Calculated properties

HSE06 on r2SCAN geometries run on cubic Si (Fd-3m), La on an interstitial site at the Frank sessile partial dislocation of interstitial type, Burgers vector 1/3⟨111⟩, line along ⟨110⟩, fault plane (111), core structure: 5/7 ring, with every atom fourfold, one defect per 15.4 Å of line (remark: the same calculation in r2SCAN missed its lab check) finished: defect–dislocation binding energy for q = +1, positive for attraction = 3.64 eV, defect–dislocation binding energy for q = 0, positive for attraction = 3.59 eV